Calculated properties

When WF6 adsorbed on the bare a-Al2O3 surface (a = amorphous) (coverage 0.90 per nm², intact) is calculated with rev-vdW-DF2//r2SCAN+rVV10 (remark: not checked against measurements; partly dissociated, with a bond stretched by over 18%; one small patch, and a learned potential made the glass; at best metastable, as a reacted form is lower in r2SCAN+rVV10), the adsorbate binding energy E_b (more negative = stronger binding) is -2.04 eV.

We ran r2SCAN+rVV10//rev-vdW-DF2 on a TiI4 surface species on the silicon termination of C54-TiSi2(111) with CH3 preadsorbed at an areal density of 8.8 nm⁻² (1.36 nm² cell) (remark: the same calculation in rev-vdW-DF2 missed its lab check on clean surfaces; the surface itself rearranges; may include a further rebuilding of the surface) and found that its adsorption energy ΔE_ads (exothermic negative) is -0.70 eV.

We ran RPBE//rev-vdW-DF2 on HI adsorbed on the (111) face of rhodium with an existing adlayer of 1.9 EtCp/nm² (1.57 nm² cell) (remark: the same calculation in rev-vdW-DF2 missed its lab check on clean surfaces) and found that its adsorption energy ΔE_ads (exothermic negative) is 0.18 eV.

We ran r2SCAN+rVV10//rev-vdW-DF2 on CH3C(CH3)O adsorbed on Pt(111) (remark: the same calculation in rev-vdW-DF2 missed its lab check) and found that its adsorption energy ΔE_ads (exothermic negative) is -0.88 eV and its ΔE_f (vs. CH4(g), H2O(g), H2(g)) is 2.35 eV.

We ran optB88-vdW//rev-vdW-DF2 on CH3OH adsorbed on Ru(0001) precovered with 1.9 (MeCp) per nm² (1.59 nm² cell) (remark: the same calculation in rev-vdW-DF2 missed its lab check on clean surfaces) and found that its adsorption energy ΔE_ads (exothermic negative) is -0.64 eV.

We ran r2SCAN+rVV10 on XeF2 adsorbed on hydroxylated wurtzite ZnO(0001) with 5.6 bridging OH per nm² (coverage 0.92 per nm², intact) (remark: not checked against measurements; the slab has an unscreened polarization field; at best metastable, as a reacted form is lower in r2SCAN+rVV10) and found that its adsorbate binding energy E_b (more negative = stronger binding) is -0.50 eV.

We ran RPBE//rev-vdW-DF2 on HCN* on Al/Ir-terminated IrAl(110) precovered with 15.6 Al*/nm² (1.02 nm² cell) (remark: the same calculation in rev-vdW-DF2 missed its lab check on clean surfaces) and found that its adsorption energy ΔE_ads (exothermic negative) is -0.71 eV and its ΔΔE_ads vs. clean surface (positive = weaker binding) is -0.21 eV.

We ran r2SCAN+rVV10//rev-vdW-DF2 on O2 adsorbed on Ir(211) precovered with 1.6 (Cp) per nm² (1.82 nm² cell) (remark: the same calculation in rev-vdW-DF2 missed its lab check on clean surfaces) and found that its adsorption energy ΔE_ads (exothermic negative) is -2.56 eV.

When SiMe4 adsorbed on Ge(100)-(2×1), with one OH and one H on each dimer, and every OH on the same side of the row (coverage 0.78 per nm², intact) is calculated with r2SCAN+rVV10 (remark: not checked against measurements), the adsorbate binding energy E_b (more negative = stronger binding) is -0.38 eV.

When acetylacetone (enol) adsorbed on fluorinated anatase TiO2(001), with 4.7 terminal F per nm² (coverage 0.78 per nm², intact) is calculated with RPBE-D3//r2SCAN+rVV10 (remark: not checked against measurements; the real surface's reconstruction is left out), the adsorbate binding energy E_b (more negative = stronger binding) is -0.82 eV.

When adsorbed CH3 on RhAl(110) (mixed Al/Rh termination, P precoverage 5.9 nm⁻²) (1.01 nm² cell) is calculated with RPBE//rev-vdW-DF2 (remark: the same calculation in rev-vdW-DF2 missed its lab check on clean surfaces), the adsorption energy ΔE_ads (exothermic negative) is -2.17 eV and the ΔΔE_ads vs. clean surface (positive = weaker binding) is -0.81 eV.

We ran RPBE-D3//r2SCAN+rVV10 on EtOH adsorbed on GaN(0001), with three Cl for every four top Ga atoms (coverage 0.95 per nm², intact) (remark: not checked against measurements; the slab has an unscreened polarization field; a bond of the surface opens) and found that its adsorbate binding energy E_b (more negative = stronger binding) is -0.52 eV.

When SiH3CH3 adsorbed on Si-terminated tetragonal MoSi2(112) precovered with 12.1 O per nm² (1.24 nm² cell) is calculated with r2SCAN+rVV10//rev-vdW-DF2 (remark: the same calculation in rev-vdW-DF2 missed its lab check on clean surfaces; the surface itself rearranges; the layer has a lower arrangement that the search missed; may include a further rebuilding of the surface), the adsorption energy ΔE_ads (exothermic negative) is -0.65 eV.

When H2 adsorbed on bare GaAs(110) (coverage 0.74 per nm², intact) is calculated with r2SCAN+rVV10 (remark: this method missed its lab check), the adsorbate binding energy E_b (more negative = stronger binding) is -0.08 eV.

We ran RPBE//rev-vdW-DF2 on MoI4* on B-precovered Mo(110), 23.2 B nm⁻² (1.12 nm² cell) (remark: the same calculation in rev-vdW-DF2 missed its lab check on clean surfaces) and found that its adsorption energy ΔE_ads (exothermic negative) is -2.05 eV.

We ran optB88-vdW//rev-vdW-DF2 on WCl6 at Si-terminated WSi2(112) (tetragonal polymorph) precovered by 4.8 CH3 per nm² (1.24 nm² cell) (remark: the same calculation in rev-vdW-DF2 missed its lab check on clean surfaces; includes a transfer of charge that depends on the cell, and is probably overstated) and found that its adsorption energy ΔE_ads (exothermic negative) is -1.17 eV.

When acetic acid adsorbed on fluorinated monoclinic ZrO2(001), with 7.5 bridging F per nm² (coverage 0.93 per nm², intact) is calculated with ωB97M-V//r2SCAN+rVV10 (remark: not checked against measurements), the adsorbate binding energy E_b (more negative = stronger binding) is -1.56 eV.

We ran r2SCAN+rVV10 on NH2/Si(111)-(2×2) adatom/rest-atom reconstruction (bare) (coverage 0.65 per nm², intact) (remark: this method missed its lab check; the gap nearly closes, so it's sensitive to the cell and method) and found that its adsorbate binding energy E_b (more negative = stronger binding) is -3.62 eV.

When RhF6 adsorbed on Si-terminated MnP-type RhSi(011) (axes b < a < c) precovered with 7.6 CH3 per nm² (1.58 nm² cell) is calculated with optB88-vdW//rev-vdW-DF2 (remark: the same calculation in rev-vdW-DF2 missed its lab check on clean surfaces; the layer rearranges into a higher form than its reference, and a lower one may exist; the search may have missed a lower arrangement of the layer), the adsorption energy ΔE_ads (exothermic negative) is -4.98 eV.

When Si2Cl6/Mo3Si(110) (Si termination, N(CH3)2 precoverage 3.0 nm⁻²) (1.35 nm² cell) is calculated with r2SCAN+rVV10//rev-vdW-DF2 (remark: the same calculation in rev-vdW-DF2 missed its lab check on clean surfaces), the adsorption energy ΔE_ads (exothermic negative) is -0.49 eV.

When SiH3CH3 adsorbed on Si-terminated PtSi(011) (axes b < a < c) precovered with 3.8 CH2CHCH2 per nm² (1.58 nm² cell) is calculated with rev-vdW-DF2 (remark: this method missed its lab check on clean surfaces), the adsorption energy ΔE_ads (exothermic negative) is -0.37 eV and the ΔΔE_ads vs. clean surface (positive = weaker binding) is -0.06 eV.

We ran RPBE//rev-vdW-DF2 on adsorbed CH3CHNCH3 on Al-terminated NiAl(100) (remark: the same calculation in rev-vdW-DF2 missed its lab check) and found that its adsorption energy ΔE_ads (exothermic negative) is -1.40 eV and its ΔE_f (vs. CH4(g), NH3(g), H2(g)) is 2.40 eV.

When Ni(CH2CHCH2)2 on NiSi2(111) with Si termination and an Ni precoverage of 15.6 per nm² (1.15 nm² cell) is calculated with optB88-vdW//rev-vdW-DF2 (remark: the same calculation in rev-vdW-DF2 missed its lab check on clean surfaces; an adsorbed state may be short-lived), the adsorption energy ΔE_ads (exothermic negative) is -2.32 eV.

When ZyALD (CpZr(NMe2)3) on clean Ti(0001) (coverage 0.84 per nm², intact) is calculated with r2SCAN+rVV10 (remark: this method missed its lab check; partly dissociated, with a bond stretched by over 18%; may include a change of the slab's magnetic state; the slab's magnetism is unchecked; the slab's magnetism is probably much exaggerated; at best metastable, as a reacted form is lower in r2SCAN+rVV10), the adsorbate binding energy E_b (more negative = stronger binding) is -4.23 eV.

We ran optB88-vdW//rev-vdW-DF2 on atomic I on Al3Ta(110), Al termination, precovered by 6.5 I per nm² (1.4 nm² cell) (remark: the same calculation in rev-vdW-DF2 missed its lab check on clean surfaces; the layer rearranges into a higher form than its reference, and a lower one may exist; an adsorbed state may be short-lived; the layer has a lower arrangement that the search missed) and found that its adsorption energy ΔE_ads (exothermic negative) is -1.45 eV and its ΔΔE_ads vs. clean surface (positive = weaker binding) is 1.46 eV.

When EtSH adsorbed on TiN(111), with a full layer of F in the places of the next N (coverage 1.08 per nm², intact) is calculated with rev-vdW-DF2 (remark: not checked against measurements; an idealized termination), the adsorbate binding energy E_b (more negative = stronger binding) is -0.25 eV.

When CO on C-type (bixbyite) In2O3(111) after fluorination to 10.1 F per square nanometre (coverage 0.56 per nm², intact) is calculated with RPBE-D3//r2SCAN+rVV10 (remark: not checked against measurements; one of several forms of this termination), the adsorbate binding energy E_b (more negative = stronger binding) is -0.35 eV.

When CoCp(CO)2 adsorbed on Si-terminated CoSi2(111) precovered with 8.1 Cl per nm² (1.49 nm² cell) is calculated with r2SCAN+rVV10//rev-vdW-DF2 (remark: the same calculation in rev-vdW-DF2 missed its lab check on clean surfaces; the surface itself rearranges), the adsorption energy ΔE_ads (exothermic negative) is -0.54 eV.

We ran vdW-DF2 on DMA/TaC(100), bare surface (coverage 0.78 per nm², intact) (remark: the same calculation in r2SCAN+rVV10 missed its lab check) and found that its adsorbate binding energy E_b (more negative = stronger binding) is -1.09 eV.

When SiMe3Cl adsorbed on bare tetragonal W2N(001), of the β-Mo2N type (coverage 0.68 per nm², intact) is calculated with r2SCAN+rVV10 (remark: this method missed its lab check; the surface is metastable, as it has a lower form; at best metastable, as a reacted form is lower in r2SCAN+rVV10), the adsorbate binding energy E_b (more negative = stronger binding) is -1.00 eV.

When H2* on N-precovered Al-terminated γ-TiAl(110) (13.9 N per nm²) (1.37 nm² cell) is calculated with optB88-vdW//rev-vdW-DF2 (remark: the same calculation in rev-vdW-DF2 missed its lab check on clean surfaces; the surface itself rearranges; the layer rearranges into a lower form than its reference; an adsorbed state may be short-lived; the layer has a lower arrangement that the search missed; may include a further rebuilding of the surface), the adsorption energy ΔE_ads (exothermic negative) is -0.22 eV and the ΔΔE_ads vs. clean surface (positive = weaker binding) is -0.16 eV.

We ran rev-vdW-DF2 on Co(CO)4 on the Al/Co-terminated (110) surface of CoAl at an initial CO coverage of 4.4 nm⁻² (0.91 nm² cell) (remark: this method missed its lab check on clean surfaces; an adsorbed state may be short-lived; it may split as it lands) and found that its adsorption energy ΔE_ads (exothermic negative) is -3.54 eV and its ΔΔE_ads vs. clean surface (positive = weaker binding) is 0.36 eV.